DFT results

| crystal | space group | system | functional | remark | formation energy [eV] |
|---|---|---|---|---|---|
| Ti3Hf2C2N3 | Imm2 | neutral Hf-on-Ti antisite (site 1 of 3), 50-atom cell, from the pure elements | GGA-PBEsol | - | -0.17 |
| Y₂Ta₂C₃ | P-1 | neutral antisite yttrium on the tantalum sublattice, 35-atom cell, from the pure elements | r²SCAN+SOC | doubtful: it includes the strain energy of another functional's geometry | 1.08 |
| PbSn₂HgTe₄ | P2/m | neutral antisite lead on the mercury sublattice, 32-atom cell, from the pure elements | vdW-DF-cx | doubtful: it includes the strain energy of another functional's geometry | -0.80 |
| La₁₂In₃Al | P4/mmm | neutral indium-site vacancy (site 2 of 2), 32-atom cell, from the pure elements | r²SCAN | - | 3.33 |
| Pt₄Ni₃Al₂ | C2/m | neutral nickel-site vacancy (next to 4 Al and 8 Pt), 36-atom cell, from the pure elements | HSE | doubtful: it includes the strain energy of another functional's geometry | -3.55 |
| La₃ZrSb₅ | P6₃/mcm | neutral antimony-site vacancy (8-fold site), 36-atom cell, from the pure elements | r²SCAN | - | 1.43 |
| La₆TaO₁₂ | R-3 | neutral interstitial copper, 38-atom cell, from the pure elements | HSE | doubtful: it includes the strain energy of another functional's geometry | -3.17 |
| Sc5RuNi2 | I4/mcm | neutral B interstitial, 32-atom cell, from the pure elements | r²SCAN | - | -0.06 |
| NaIrPb₂O₆ | R3 | neutral sodium-site vacancy, 40-atom cell, from the pure elements | r²SCAN+SOC | doubtful: it includes the strain energy of another functional's geometry | 3.57 |
| ZrTa₃C₄ | Pmmm | neutral tantalum-site vacancy (site 2 of 2), 32-atom cell, from the pure elements | rev-vdW-DF2 | doubtful: it includes the strain energy of another functional's geometry | 5.30 |
| BaCu2Al3 | P6/mmm | neutral Al interstitial, 36-atom cell, from the pure elements | HSE | doubtful: it includes the strain energy of another functional's geometry | 1.80 |
| La₂HfO₅ | Cmcm | neutral hafnium-site vacancy, 48-atom cell, from the pure elements | r²SCAN | - | 17.93 |
| Ag3Cu | P4/nmm | neutral Cu interstitial, 32-atom cell, Cu-rich | LDA | doubtful: it includes the strain energy of another functional's geometry | 1.74 |
| Sr₂CaPbSe₄ | P2/m | neutral strontium-site vacancy (site 2 of 2), 32-atom cell, from the pure elements | SCAN+rVV10 | doubtful: it includes the strain energy of another functional's geometry | 7.14 |
| AgZnIn | P3m1 | neutral In vacancy, 27-atom cell, from the pure elements | LDA | doubtful: it includes the strain energy of another functional's geometry | 0.72 |
| IrNiSe₄ | C2/m | neutral selenium-site vacancy (next to 2 Ir and 1 Ni), 36-atom cell, from the pure elements | N12 | doubtful: it includes the strain energy of another functional's geometry | 1.46 |